First-principles data

Within HISS, Bi1 Hf9 Si5 (space group C2/m) (far pair) (remark: doubtful: it includes the strain energy of another functional's geometry) is found to have an interaction energy of the pair (negative for attraction) of -0.052 eV.
Ge1 Ni1 Pd1 (space group P4/nmm) was studied in r2SCAN+SOC, where its density of states within about 0.4 eV of the Fermi level equals 0.212 states/eV per atom.
The Re_{Mn} defect in Mn2 O7 Sc2 (space group Fd-3m) (1 in 8) was studied in GAM (remark: doubtful), where its calculated widest gap near the Fermi level equals 0.330 eV.
Pd4 Pt5 (space group I4/mmm) was studied in r²SCAN, where its calculated band gap equals 0.00 eV.
Within TM, Ag3 Au1 (001) (space group Cmcm) (7.1 Å film) (remark: doubtful: the k-mesh, or the interpolation on it, may be too coarse) is found to have a work function of 4.81 eV.
Within r²SCAN, the Nb_{W} defect in Ti1 V4 W1 (space group F-43m) (1 in 4) is found to have a lattice constant a of 7.030 Å, a mean distance from the doped site to its 16 nearest neighbours of 2.973 Å and a change in volume per atom of 0.991 %.
Within r²SCAN, the (001) surface of MnRhP (space group Pnma) (10.5 Å film) is found to have a net magnetic moment of 1.21 μB per atom.
The Co_{Ni} defect in Nb1 Ni1 Te5 (space group P21/m) (1 in 4) was studied in r2SCAN+rVV10, where its density of states within about 0.4 eV of the Fermi level equals 0.356 states/eV per atom.
Al substituting for Pt in PtAg3 (space group Pm-3m) (1 in 8) was studied in GGA-PBEsol, where its density of states within about 0.4 eV of the Fermi level equals 0.275 states/eV per atom.
As2 Ti1 Zr1 (11-20) (space group P-3m1) (5.5 Å film) was studied in SG4, where its work function equals 4.00 eV.
Hf substituting for Sc in SrScSb (space group P4/nmm) (1 in 8) was studied in mBEEF, where its density of states within about 0.4 eV of the Fermi level equals 0.864 states/eV per atom.
C2 Ta1 Zr1 (space group Pmmn) was studied in BLYP (remark: doubtful: it includes the strain energy of another functional's geometry), where its formation energy equals -0.84 eV per atom.
Within HSE06, O12 Sc6 Te1 (10-11) (space group R-3) (11.8 Å film) is found to have an ionization potential of 7.19 eV.
Within HSE06, Co1 Pd1 (space group P3m1) (remark: doubtful: the cells may be in different spin or electronic states, so their differences needn't come from the stated change) is found to have a density of states within about 0.4 eV of the Fermi level of 0.441 states/eV per atom and a spin polarisation near the Fermi level of -41.24 %.
Within HLE17, B1 Ga2 N3 (100) (space group Imm2) (5.9 Å film) is found to have an electron affinity of 4.23 eV.
MgZn2-type KNa2 (10-10) (6.3 Å film) was studied in GGA-PBEsol, where its density of states within about 0.2 eV of the Fermi level equals 0.630 states/eV per atom.
Within HISS, Cd2 Rb2 S1 Se2 (space group C2/m) is found to have a calculated band gap of 2.64 eV.
Ca4 In3 Mg1 (space group R-3m) was studied in r²SCAN, where its volume equals 28.7 Å³ per atom.
Within r²SCAN, Au1 Cu1 Zr1 (11-20) (space group P-6m2) (11.2 Å film) is found to have a density of states within about 0.2 eV of the Fermi level of 0.881 states/eV per atom.
Within HISS+SOC, a (100)-oriented slab of Au1 La1 Pt1 Si2 (about 11 Å thick (on the ordered crystal's own axes), with Zn for the outermost Au) is found to have a calculated band gap of 0.00 eV.
Within optPBE-vdW, Pd4 Sc5 Zn1 (110) (space group P4/mmm) (6.9 Å film) (remark: doubtful: it includes the strain energy of another functional's geometry) is found to have a surface energy of 1.31 J/m².
Within GGA-PBEsol, the neutral Ga_{Rh} defect (4-fold site) in Ga1 Ge4 Rh3 Y2 (space group P-4m2) (30-atom cell) is found to have a density of states within about 0.4 eV of the Fermi level of 0.419 states/eV per atom.
Au4 Cr1 Pd4 (space group I4/mmm) was studied in r²SCAN (remark: not the ground state), where its volume equals 16.0 Å³ per atom.
Ru substituting for Si (site 5 of 5) in SiC (space group P3m1) (1 in 20) was studied in PET-OMat-S+D3(BJ) (machine-learned potential), where its substitution energy equals 4.24 eV.
Cu1 Pd2 Zr1 (100) (space group I4/mmm) (3.9 Å film) was studied in GGA-PBEsol, where its work function equals 4.30 eV.
The neutral Sc_{Bi} defect in Bi1 O3 Sc1 (space group P-1) (30-atom cell, from the pure elements) was studied in MACE-MPA-0 (machine-learned potential), where its formation energy equals -4.91 eV.
Within TASK, Hg substituting for Al in AgAlSnTe4 (space group I-4) (1 in 5) is found to have a calculated widest gap near the Fermi level of 1.160 eV and a calculated gap between filled and empty levels of 0.000 eV.
Within MS1, the neutral v_{Ca} defect (site 2 of 2) in Ag1 Ca2 O6 Ru1 (space group R3) (40-atom cell) is found to have a calculated gap between filled and empty levels of 0.000 eV.
The neutral v_{Al} defect (site 3 of 4) in Al4 Ga2 In1 N7 (space group R3m) (42-atom cell, from the pure elements) was studied in r2SCAN+D3(BJ)-ATM, where its formation energy equals 9.09 eV.
A neutral H interstitial in RuAgBi2O6 (space group R3) (30-atom cell, from the pure elements) was studied in GGA-PBEsol (remark: doubtful), where its formation energy equals -0.59 eV.
Within HSE06, Cr1 Mo1 V2 (110) (space group P4/mmm) (6.3 Å film) is found to have a calculated band gap of 0.00 eV.
Within PBEsol+DMFT, Co1 Fe3 Ni3 Pt1 (space group Pmm2) is found to have a largest lasting moment of a d shell in the paramagnet of 2.504 μB and a largest instantaneous moment of a d shell of 2.741 μB.